First-principles data

Mg2ZrRh [No. 216] by optB88-vdW => DOS within ~0.4 eV of E_F 0.866 states/eV per atom